Q: What does harmonic transition-state theory on r2SCAN+rVV10//rev-vdW-DF2 give for the reaction Ru(chd)(CO)3* + O* → Ru(chd)(CO)2* + CO2* on Ru(0001) (chd: 1,3-cyclohexadiene) (remark: the same calculation in rev-vdW-DF2 missed its lab check on barriers; only an estimate, as no saddle converged)?
A: The log10 of the forward rate constant in s⁻¹ (200 °C, per site at unit coverages) is -3.7, the log10 of the forward rate constant in s⁻¹ (300 °C, per site at unit coverages) is -0.5, the log10 of the forward rate constant in s⁻¹ (400 °C, per site at unit coverages) is 1.8 and the log10 of the backward rate constant in s⁻¹ (300 °C, per site at unit coverages) is 7.2.

Q: What does harmonic transition-state theory on optB88-vdW//rev-vdW-DF2 give for the reaction Ni(tmeda)* + O* → Ni(CH3N(CH3)CH2CHN(CH3)CH3)* + OH* on Ni(111) (tmeda: tetramethylethylenediamine) (remark: the same calculation in rev-vdW-DF2 missed its lab check on barriers; a lower minimum lies just before the saddle)?
A: The log10 of the forward rate constant in s⁻¹ (200 °C, per site at unit coverages) is -4.2, the log10 of the forward rate constant in s⁻¹ (300 °C, per site at unit coverages) is -1.2 and the log10 of the forward rate constant in s⁻¹ (400 °C, per site at unit coverages) is 1.0.

Q: What does harmonic transition-state theory on optB88-vdW//rev-vdW-DF2 give for Al(CH₃O)Cl* → Al(CH₃O)* + Cl* on the Al-terminated Al₃Ta(110) surface (remark: the same calculation in rev-vdW-DF2 missed its lab check on barriers)?
A: The log10 of the forward rate constant in s⁻¹ (200 °C) is 4.6, the log10 of the forward rate constant in s⁻¹ (300 °C) is 6.1, the log10 of the forward rate constant in s⁻¹ (400 °C) is 7.1 and the log10 of the backward rate constant in s⁻¹ (300 °C, per site at unit coverages) is 13.1.

Q: What does harmonic transition-state theory on rev-vdW-DF2 give for the surface reaction CH₃N(C)CHCN(C)CH₃_ads → CH₃N(C)CHC_ads + CH₃NC_ads over Co(0001) (remark: this method missed its lab check on barriers)?
A: The log10 of the forward rate constant in s⁻¹ (200 °C) is 6.6, the log10 of the forward rate constant in s⁻¹ (300 °C) is 7.7, the log10 of the forward rate constant in s⁻¹ (400 °C) is 8.5 and the log10 of the backward rate constant in s⁻¹ (300 °C, per site at unit coverages) is 3.7.

Task: estimate the harmonic transition-state theory on rev-vdW-DF2 result for the elementary step MoO(NH₂)Cl₂* + H* → MoO(NH₂)Cl* + HCl* on β-Mo₂N(001) with mixed Mo/N termination (remark: this method missed its lab check on barriers; the program warned about an electronic state; only an estimate, as no saddle converged).
Answer: log10 of the forward rate constant in s⁻¹ (200 °C, per site at unit coverages) -14.2, log10 of the forward rate constant in s⁻¹ (300 °C, per site at unit coverages) -9.1, log10 of the forward rate constant in s⁻¹ (400 °C, per site at unit coverages) -5.5 and log10 of the backward rate constant in s⁻¹ (300 °C, per site at unit coverages) 9.2

Q: What does harmonic transition-state theory on RPBE//rev-vdW-DF2 give for CCF₃* → CCF₂* + F* on Ir(111)?
A: The log10 of the forward rate constant in s⁻¹ (200 °C) is -1.0, the log10 of the forward rate constant in s⁻¹ (300 °C) is 1.4, the log10 of the forward rate constant in s⁻¹ (400 °C) is 3.1 and the log10 of the backward rate constant in s⁻¹ (300 °C, per site at unit coverages) is 6.4.

Q: What does harmonic transition-state theory on rev-vdW-DF2 give for the reaction CH3OH* → CH3* + OH* on Rh(111) precovered with 1.9 acac per nm² (1.57 nm² cell, acac: acetylacetonate) (remark: this method missed its lab check on clean surfaces' barriers)?
A: The log10 of the forward rate constant in s⁻¹ (200 °C) is -5.6, the log10 of the forward rate constant in s⁻¹ (300 °C) is -2.3, the log10 of the forward rate constant in s⁻¹ (400 °C) is 0.0, the log10 of the backward rate constant in s⁻¹ (300 °C, per site at unit coverages) is -3.4 and the log10 of the reaction probability per collision from the gas (300 °C, if the layer doesn't block it) is -11.4.

Task: estimate the harmonic transition-state theory on rev-vdW-DF2 result for WOI₄(ads) → WOI₃(ads) + I(ads) on Si-terminated tetragonal WSi₂(112) (remark: this method missed its lab check on barriers; the surface itself rearranges).
Answer: log10 of the forward rate constant in s⁻¹ (200 °C) 10.8, log10 of the forward rate constant in s⁻¹ (300 °C) 11.1, log10 of the forward rate constant in s⁻¹ (400 °C) 11.3, log10 of the backward rate constant in s⁻¹ (300 °C, per site at unit coverages) 1.9 and log10 of the reaction probability per collision from the gas (300 °C) 0.0

Q: What does harmonic transition-state theory on optB88-vdW//rev-vdW-DF2 give for the reaction Cu(dmap)2* → Cu(CH3N(CH3)CH2C(CH3)O)(dmap)* + H* on Al-terminated θ-CuAl2(001) precovered with 1.1 dmap per nm² (1.83 nm² cell, dmap: 1-dimethylamino-2-propoxide) (remark: the same calculation in rev-vdW-DF2 missed its lab check on clean surfaces' barriers; the surface itself rearranges; may be too fast, as any rise to the separated fragments isn't counted)?
A: The log10 of the forward rate constant in s⁻¹ (200 °C) is -0.5, the log10 of the forward rate constant in s⁻¹ (300 °C) is 2.0, the log10 of the forward rate constant in s⁻¹ (400 °C) is 3.7 and the log10 of the reaction probability per collision from the gas (300 °C, if the layer doesn't block it) is 0.0.

Task: estimate the harmonic transition-state theory on optB88-vdW//rev-vdW-DF2 result for cyclo[CH(SiH₃)CHCHCHCH]* → cyclo[CH(SiH₂)CHCHCHCH]* + H* on Si-terminated IrSi(011) (b < a < c) (remark: the same calculation in rev-vdW-DF2 missed its lab check on barriers; it probably has a faster way to split; DFT didn't follow the whole path).
Answer: log10 of the forward rate constant in s⁻¹ (200 °C) 5.0, log10 of the forward rate constant in s⁻¹ (300 °C) 6.3, log10 of the forward rate constant in s⁻¹ (400 °C) 7.1, log10 of the backward rate constant in s⁻¹ (300 °C, per site at unit coverages) -3.6 and log10 of the reaction probability per collision from the gas (300 °C) -0.1

Q: What does harmonic transition-state theory on r2SCAN+rVV10//rev-vdW-DF2 give for the reaction CH3C(N)NC(CH2)CH2* → CH2C(CH2)NC(CH2)N* + H* on Ni-terminated δ-Ni2Si(100) (axes b < a < c) (remark: the same calculation in rev-vdW-DF2 missed its lab check on barriers)?
A: The log10 of the forward rate constant in s⁻¹ (200 °C) is 1.5, the log10 of the forward rate constant in s⁻¹ (300 °C) is 3.3, the log10 of the forward rate constant in s⁻¹ (400 °C) is 4.7 and the log10 of the backward rate constant in s⁻¹ (300 °C, per site at unit coverages) is 10.3.

Q: What does harmonic transition-state theory on optB88-vdW//rev-vdW-DF2 give for the reaction Ti(N(CH3)2)4* → Ti(N(CH3)2)3* + N(CH3)2* on Si-terminated C54-TiSi2(111) precovered with 17.6 Ti per nm² (1.82 nm² of surface per periodic cell) (remark: the same calculation in rev-vdW-DF2 missed its lab check on clean surfaces' barriers; the program warned about an electronic state; the barrier may be too high, as the path starts above the reactants' lowest state; may be too fast, as any rise to the separated fragments isn't counted)?
A: The log10 of the forward rate constant in s⁻¹ (200 °C) is 8.1, the log10 of the forward rate constant in s⁻¹ (300 °C) is 8.7 and the log10 of the forward rate constant in s⁻¹ (400 °C) is 9.1.